Computed values

With HSE06 + Boltzmann transport with a constant mean free path, we obtain for C14 Laves phase Ru$_2$Zr (geometry optimized at the r²SCAN level) (remark: the same calculation in r2SCAN missed its lab check; the mean Hall coefficient's sign depends on the scattering that is assumed) an ordinary weak-field Hall coefficient at 295 K (negative if electron-like) (field along a) of 1.56 ×10⁻¹⁰ m³/C, an ordinary weak-field Hall coefficient at 295 K (negative if electron-like) (field along c) of -1.64 ×10⁻¹⁰ m³/C and an ordinary weak-field Hall coefficient at 295 K (negative if electron-like) (averaged over directions) of 0.492 ×10⁻¹⁰ m³/C. Calculations on the cesium copper selenide Cs$_2$Cu$_5$Se$_4$ [Cmcm] (geometry optimized at the r²SCAN level, axis convention a < c < b) with PBEsol + Boltzmann transport with a constant mean free path (remark: the same calculation in r2SCAN missed its lab check; a component's sign depends on the scattering that is assumed; so anisotropic that a polycrystal's value can lie far from the mean; numerically unsure, as it hardly conducts in one direction) yield an ordinary weak-field Hall coefficient at 295 K (negative if electron-like) (field along a) of 77.4 ×10⁻¹⁰ m³/C, an ordinary weak-field Hall coefficient at 295 K (negative if electron-like) (field along b) of 13.0 ×10⁻¹⁰ m³/C, an ordinary weak-field Hall coefficient at 295 K (negative if electron-like) (field along c) of 8.38 ×10⁻¹⁰ m³/C and an ordinary weak-field Hall coefficient at 295 K (negative if electron-like) (averaged over directions) of 32.9 ×10⁻¹⁰ m³/C. Calculations on Y$_2$Cu$_2$In intermetallic [P4/mbm] (geometry optimized at the r²SCAN level) with LAK + Boltzmann transport with a constant mean free path (remark: the same calculation in r2SCAN missed its lab check) yield an ordinary weak-field Hall coefficient at 295 K (negative if electron-like) (field along a) of 1.23 ×10⁻¹⁰ m³/C, an ordinary weak-field Hall coefficient at 295 K (negative if electron-like) (field along c) of 2.11 ×10⁻¹⁰ m³/C and an ordinary weak-field Hall coefficient at 295 K (negative if electron-like) (averaged over directions) of 1.52 ×10⁻¹⁰ m³/C. With PBEsol + Boltzmann transport with a constant relaxation time, we obtain for NiHg4 [Im-3m] (r2SCAN structure) (remark: the same calculation in r2SCAN missed its lab check on Hall coefficients for a constant mean free path) an ordinary weak-field Hall coefficient at 295 K (negative if electron-like) of 5.03 ×10⁻¹⁰ m³/C. Calculations on Hf$_3$Nb$_2$Ga$_3$ intermetallic [P6$_3$/mcm] (geometry optimized at the r²SCAN level) with LAK + Boltzmann transport with a constant relaxation time (remark: the same calculation in r2SCAN missed its lab check on Hall coefficients for a constant mean free path; a component's sign depends on the scattering that is assumed) yield an ordinary weak-field Hall coefficient at 295 K (negative if electron-like) (field along a) of -3.34 ×10⁻¹⁰ m³/C, an ordinary weak-field Hall coefficient at 295 K (negative if electron-like) (field along c) of 3.40 ×10⁻¹⁰ m³/C and an ordinary weak-field Hall coefficient at 295 K (negative if electron-like) (averaged over directions) of -1.09 ×10⁻¹⁰ m³/C. With HSE06 + Boltzmann transport with a constant relaxation time, we obtain for Zr$_2$Ni$_2$Sn intermetallic [P4/mbm] (geometry optimized at the r²SCAN level) (remark: the same calculation in r2SCAN missed its lab check on Hall coefficients for a constant mean free path; the mean Hall coefficient's sign depends on the scattering that is assumed; so anisotropic that a polycrystal's value can lie far from the mean) an ordinary weak-field Hall coefficient at 295 K (negative if electron-like) (field along a) of 2.41 ×10⁻¹⁰ m³/C, an ordinary weak-field Hall coefficient at 295 K (negative if electron-like) (field along c) of 1.65 ×10⁻¹⁰ m³/C and an ordinary weak-field Hall coefficient at 295 K (negative if electron-like) (averaged over directions) of 2.15 ×10⁻¹⁰ m³/C. Calculations on Zr2Au2In [P4/mbm] (r2SCAN structure) with HSE06 + Boltzmann transport with a constant relaxation time (remark: the same calculation in r2SCAN missed its lab check on Hall coefficients for a constant mean free path; a component's sign depends on the scattering that is assumed; so anisotropic that a polycrystal's value can lie far from the mean) yield an ordinary weak-field Hall coefficient at 295 K (negative if electron-like) (field along a) of -1.16 ×10⁻¹⁰ m³/C, an ordinary weak-field Hall coefficient at 295 K (negative if electron-like) (field along c) of -10.7 ×10⁻¹⁰ m³/C and an ordinary weak-field Hall coefficient at 295 K (negative if electron-like) (averaged over directions) of -4.34 ×10⁻¹⁰ m³/C. With r²SCAN + Boltzmann transport with a constant relaxation time, we obtain for Pt3Bi2Se2 [I213] (r2SCAN structure) (remark: this method missed its lab check on Hall coefficients for a constant mean free path) an ordinary weak-field Hall coefficient at 295 K (negative if electron-like) of 8.48 ×10⁻¹⁰ m³/C. With r²SCAN + spin-orbit coupling + Boltzmann transport with a constant relaxation time, we obtain for the zirconium palladium antimonide ZrPdSb [Pnma] (DFT-r2SCAN optimised structure, b$_0$ < a$_0$ < c$_0$) (remark: the same calculation in r2SCAN missed its lab check on Hall coefficients for a constant mean free path) an ordinary weak-field Hall coefficient at 295 K (negative if electron-like) (field along a) of 10.8 ×10⁻¹⁰ m³/C, an ordinary weak-field Hall coefficient at 295 K (negative if electron-like) (field along b) of 3.08 ×10⁻¹⁰ m³/C, an ordinary weak-field Hall coefficient at 295 K (negative if electron-like) (field along c) of 6.60 ×10⁻¹⁰ m³/C and an ordinary weak-field Hall coefficient at 295 K (negative if electron-like) (averaged over directions) of 6.84 ×10⁻¹⁰ m³/C. With r²SCAN + spin-orbit coupling + Boltzmann transport with a constant mean free path, we obtain for LuPtIn intermetallic [P$\bar{6}$2m] (geometry optimized at the r²SCAN level) (remark: the same calculation in r2SCAN missed its lab check; so anisotropic that a polycrystal's value can lie far from the mean) an ordinary weak-field Hall coefficient at 295 K (negative if electron-like) (field along a) of 1.83 ×10⁻¹⁰ m³/C, an ordinary weak-field Hall coefficient at 295 K (negative if electron-like) (field along c) of 5.66 ×10⁻¹⁰ m³/C and an ordinary weak-field Hall coefficient at 295 K (negative if electron-like) (averaged over directions) of 3.11 ×10⁻¹⁰ m³/C. Calculations on LaIr3B2 [P6/mmm] (r2SCAN structure) with r²SCAN + Boltzmann transport with a constant relaxation time (remark: this method missed its lab check on Hall coefficients for a constant mean free path; so anisotropic that a polycrystal's value can lie far from the mean) yield an ordinary weak-field Hall coefficient at 295 K (negative if electron-like) (field along a) of 4.51 ×10⁻¹⁰ m³/C, an ordinary weak-field Hall coefficient at 295 K (negative if electron-like) (field along c) of 5.19 ×10⁻¹⁰ m³/C and an ordinary weak-field Hall coefficient at 295 K (negative if electron-like) (averaged over directions) of 4.74 ×10⁻¹⁰ m³/C. Calculations on A15 V$_3$Sb (geometry optimized at the r²SCAN level) with LAK + Boltzmann transport with a constant relaxation time (remark: the same calculation in r2SCAN missed its lab check on Hall coefficients for a constant mean free path) yield an ordinary weak-field Hall coefficient at 295 K (negative if electron-like) of 7.06 ×10⁻¹⁰ m³/C. With HSE06 + Boltzmann transport with a constant mean free path, we obtain for Pd5TlP [P4/mmm] (r2SCAN structure) (remark: the same calculation in r2SCAN missed its lab check; the mean Hall coefficient's sign depends on the scattering that is assumed) an ordinary weak-field Hall coefficient at 295 K (negative if electron-like) (field along a) of -4.23 ×10⁻¹⁰ m³/C, an ordinary weak-field Hall coefficient at 295 K (negative if electron-like) (field along c) of 5.70 ×10⁻¹⁰ m³/C and an ordinary weak-field Hall coefficient at 295 K (negative if electron-like) (averaged over directions) of -0.921 ×10⁻¹⁰ m³/C. With r²SCAN + Boltzmann transport with a constant relaxation time, we obtain for NbRh$_3$ intermetallic [P6$_3$/mmc] (geometry optimized at the r²SCAN level) (remark: this method missed its lab check on Hall coefficients for a constant mean free path; may not be converged) an ordinary weak-field Hall coefficient at 295 K (negative if electron-like) (field along a) of 2.29 ×10⁻¹⁰ m³/C, an ordinary weak-field Hall coefficient at 295 K (negative if electron-like) (field along c) of 4.66 ×10⁻¹⁰ m³/C and an ordinary weak-field Hall coefficient at 295 K (negative if electron-like) (averaged over directions) of 3.08 ×10⁻¹⁰ m³/C. With r²SCAN + spin-orbit coupling + Boltzmann transport with a constant mean free path, we obtain for cubic Laves phase Pd$_2$Ca (geometry optimized at the r²SCAN level) (remark: the same calculation in r2SCAN missed its lab check) an ordinary weak-field Hall coefficient at 295 K (negative if electron-like) of -1.21 ×10⁻¹⁰ m³/C. Calculations on the rhenium nitride Re$_2$N [P6$_3$/mmc] (geometry optimized at the r²SCAN level) with r²SCAN + Boltzmann transport with a constant relaxation time (remark: this method missed its lab check on Hall coefficients for a constant mean free path) yield an ordinary weak-field Hall coefficient at 295 K (negative if electron-like) (field along a) of -1.24 ×10⁻¹⁰ m³/C, an ordinary weak-field Hall coefficient at 295 K (negative if electron-like) (field along c) of -2.20 ×10⁻¹⁰ m³/C and an ordinary weak-field Hall coefficient at 295 K (negative if electron-like) (averaged over directions) of -1.56 ×10⁻¹⁰ m³/C. With PBEsol + Boltzmann transport with electron-phonon scattering, we obtain for HfAg intermetallic [P4/nmm] (remark: the same calculation in r2SCAN missed its lab check on Hall coefficients for a constant mean free path) an ordinary weak-field Hall coefficient at 295 K (negative if electron-like) (field along a) of 1.83 ×10⁻¹⁰ m³/C, an ordinary weak-field Hall coefficient at 295 K (negative if electron-like) (field along c) of 0.395 ×10⁻¹⁰ m³/C, an ordinary weak-field Hall coefficient at 295 K (negative if electron-like) (averaged over directions) of 1.35 ×10⁻¹⁰ m³/C and a phonon-limited Hall mobility at 295 K (from the means over directions) of 9.5 cm²/(V s). Calculations on the strontium lead germanide Sr$_2$PbGe$_2$ [Cmmm] (geometry optimized at the r²SCAN level, axis convention a < c < b) with HSE06 + Boltzmann transport with a constant mean free path (remark: the same calculation in r2SCAN missed its lab check; a component's sign depends on the scattering that is assumed) yield an ordinary weak-field Hall coefficient at 295 K (negative if electron-like) (field along a) of 3.58 ×10⁻¹⁰ m³/C, an ordinary weak-field Hall coefficient at 295 K (negative if electron-like) (field along b) of 0.480 ×10⁻¹⁰ m³/C, an ordinary weak-field Hall coefficient at 295 K (negative if electron-like) (field along c) of 6.11 ×10⁻¹⁰ m³/C and an ordinary weak-field Hall coefficient at 295 K (negative if electron-like) (averaged over directions) of 3.39 ×10⁻¹⁰ m³/C. Calculations on the scandium ruthenium germanide Sc$_4$Ru$_7$Ge$_6$ [Im$\bar{3}$m] (geometry optimized at the r²SCAN level) with r²SCAN + spin-orbit coupling + Boltzmann transport with a constant relaxation time (remark: the same calculation in r2SCAN missed its lab check on Hall coefficients for a constant mean free path; the mean Hall coefficient's sign depends on the scattering that is assumed) yield an ordinary weak-field Hall coefficient at 295 K (negative if electron-like) of -11.1 ×10⁻¹⁰ m³/C. Calculations on the lanthanum ruthenium silicide LaRu$_3$Si$_2$ [P6/mmm] (geometry optimized at the r²SCAN level) with r²SCAN + Boltzmann transport with a constant mean free path (remark: this method missed its lab check; the mean Hall coefficient's sign depends on the scattering that is assumed; so anisotropic that a polycrystal's value can lie far from the mean) yield an ordinary weak-field Hall coefficient at 295 K (negative if electron-like) (field along a) of 1.85 ×10⁻¹⁰ m³/C, an ordinary weak-field Hall coefficient at 295 K (negative if electron-like) (field along c) of -16.9 ×10⁻¹⁰ m³/C and an ordinary weak-field Hall coefficient at 295 K (negative if electron-like) (averaged over directions) of -4.41 ×10⁻¹⁰ m³/C. Calculations on the calcium palladium antimonide Ca$_2$Pd$_3$Sb$_4$ [I4/mmm] (geometry optimized at the r²SCAN level) with LAK + Boltzmann transport with a constant mean free path (remark: the same calculation in r2SCAN missed its lab check; a component's sign depends on the scattering that is assumed; may not be converged; so anisotropic that a polycrystal's value can lie far from the mean) yield an ordinary weak-field Hall coefficient at 295 K (negative if electron-like) (field along a) of 1.51 ×10⁻¹⁰ m³/C, an ordinary weak-field Hall coefficient at 295 K (negative if electron-like) (field along c) of -0.470 ×10⁻¹⁰ m³/C and an ordinary weak-field Hall coefficient at 295 K (negative if electron-like) (averaged over directions) of 0.848 ×10⁻¹⁰ m³/C. With r²SCAN + spin-orbit coupling + Boltzmann transport with a constant mean free path, we obtain for C14 Laves phase Au$_2$K [P6$_3$/mmc] (geometry optimized at the r²SCAN level) (remark: the same calculation in r2SCAN missed its lab check) an ordinary weak-field Hall coefficient at 295 K (negative if electron-like) (field along a) of -0.613 ×10⁻¹⁰ m³/C, an ordinary weak-field Hall coefficient at 295 K (negative if electron-like) (field along c) of -5.10 ×10⁻¹⁰ m³/C and an ordinary weak-field Hall coefficient at 295 K (negative if electron-like) (averaged over directions) of -2.11 ×10⁻¹⁰ m³/C. Calculations on the lutetium silicide Lu$_5$Si$_3$ [P6$_3$/mcm] (geometry optimized at the r²SCAN level) with r²SCAN + spin-orbit coupling + Boltzmann transport with a constant mean free path (remark: the same calculation in r2SCAN missed its lab check) yield an ordinary weak-field Hall coefficient at 295 K (negative if electron-like) (field along a) of -5.38 ×10⁻¹⁰ m³/C, an ordinary weak-field Hall coefficient at 295 K (negative if electron-like) (field along c) of -27.3 ×10⁻¹⁰ m³/C and an ordinary weak-field Hall coefficient at 295 K (negative if electron-like) (averaged over directions) of -12.7 ×10⁻¹⁰ m³/C. With LAK + Boltzmann transport with a constant mean free path, we obtain for the calcium rhodium boride Ca$_2$Rh$_5$B$_4$ [Fmmm] (r2SCAN-optimized geometry with lattice parameters a < b < c) (remark: the same calculation in r2SCAN missed its lab check) an ordinary weak-field Hall coefficient at 295 K (negative if electron-like) (field along a) of 2.38 ×10⁻¹⁰ m³/C, an ordinary weak-field Hall coefficient at 295 K (negative if electron-like) (field along b) of 7.24 ×10⁻¹⁰ m³/C, an ordinary weak-field Hall coefficient at 295 K (negative if electron-like) (field along c) of 6.33 ×10⁻¹⁰ m³/C and an ordinary weak-field Hall coefficient at 295 K (negative if electron-like) (averaged over directions) of 5.32 ×10⁻¹⁰ m³/C.